At the r2SCAN meta-GGA level, an In atom (bonded to 6 O; 3.63 Å from the defect) at an O vacancy (charge 0; the missing O was bonded to 3 In and 1 Zn; nearest metals In at 1.3 Å, In at 2.1 Å, Zn at 2.2 Å, In at 2.9 Å and Ga at 3.0 Å) in amorphous InGaZnO4 (remark: not checked against measurements; a learned potential made the glass; with the core hole its sign may differ) shows an In 1s BE shift (initial state only) vs. mean In BE of the defect-free film of -0.04 eV and an initial-state In 1s core-level binding energy shift relative to the same atom in the defect-free structure of 0.07 eV. According to r2SCAN meta-GGA, an In atom (bonded to 6 O; 3.88 Å from the defect) at interstitial H (charge -1; as a hydroxyl; nearest metals Zn at 2.5 Å, Zn at 2.6 Å, Ga at 2.7 Å, In at 2.8 Å and Ga at 3.0 Å) in amorphous oxide with a metal composition of In:Ga:Zn = 2:1:1 (remark: not checked against measurements; a learned potential made the glass; the structure isn't a minimum in HSE06; metals trap two of the electrons, and in HSE06 such forms are almost never as stable as charge +1; includes a lasting rearrangement of the glass; without the cell's charged background, about 0.2 eV higher per unit of positive charge; with the core hole its sign may differ) has an In 1s BE shift (initial state only) vs. mean In BE of the defect-free film of 0.40 eV and an initial-state In 1s core-level binding energy shift relative to the same atom in the defect-free structure of -0.10 eV. According to r2SCAN meta-GGA, an In atom (bonded to 6 O; 3.99 Å from the defect) at interstitial H (charge -1; as H on metal; nearest metals In at 1.8 Å, Zn at 2.3 Å, In at 2.8 Å, Zn at 3.0 Å and Zn at 3.1 Å) in amorphous oxide with a metal composition of In:Ga:Zn = 4:2:3 (remark: not checked against measurements; a learned potential made the glass; usually not the lowest form at this charge; without the cell's charged background, about 0.2 eV higher per unit of positive charge; with the core hole its sign may differ) has an In 1s BE shift (initial state only) vs. mean In BE of the defect-free film of 0.31 eV and an initial-state In 1s core-level binding energy shift relative to the same atom in the defect-free structure of 0.11 eV. According to r2SCAN meta-GGA, an In atom (bonded to 5 O; to 6 O without the defect; 1.94 Å from the defect) at an O vacancy (charge 0; the missing O was bonded to 3 In and 1 Zn; nearest metals In at 1.9 Å, In at 2.0 Å, In at 2.4 Å, Zn at 2.7 Å and Ga at 3.6 Å) in amorphous oxide with a metal composition of In:Ga:Zn = 4:1:1 (remark: not checked against measurements; a learned potential made the glass; it may ionize in a larger cell; with the core hole its sign may differ) has an In 1s BE shift (initial state only) vs. mean In BE of the defect-free film of -0.11 eV and an initial-state In 1s core-level binding energy shift relative to the same atom in the defect-free structure of 0.55 eV. At the r2SCAN meta-GGA level, an In atom (bonded to 5 O; 2.96 Å from the defect) at interstitial H (charge -1; as a hydroxyl; nearest metals Ga at 2.4 Å, In at 2.7 Å, In at 2.8 Å, Zn at 3.0 Å and In at 3.0 Å) in amorphous oxide with a metal composition of In:Ga:Zn = 1:1:2 (remark: not checked against measurements; a learned potential made the glass; it may ionize in a larger cell; metals trap two of the electrons, and in HSE06 such forms are almost never as stable as charge +1; includes a lasting rearrangement of the glass; without the cell's charged background, about 0.2 eV higher per unit of positive charge; with the core hole its sign may differ) shows an In 1s BE shift (initial state only) vs. mean In BE of the defect-free film of 0.22 eV and an initial-state In 1s core-level binding energy shift relative to the same atom in the defect-free structure of 0.35 eV.